Calculated properties

Compound, Case, Method, Remark, Result
SiI2N(C(CH3)(NCH3))(CH3) adsorbed on Ni/Si-terminated NiSi(111), -, rev-vdW-DF2, "some starts fell apart, so it may be short-lived", shortest bond from adsorbate N to surface Si 1.93 Å; shortest bond from adsorbate C to surface Si 1.99 Å; shortest bond from adsorbate Si to surface Ni 2.20 Å; longest C-N bond length within the adsorbate 1.62 Å; C-C bond length within the adsorbate 1.52 Å; N-Si bond length within the adsorbate 1.75 Å
atomic N adsorbed on Si-terminated CoSi2(111) precovered with 16.1 Si per nm², 1.12 nm² of surface per periodic cell, rev-vdW-DF2, the surface itself rearranges, shortest bond from adsorbate N to surface Si 1.87 Å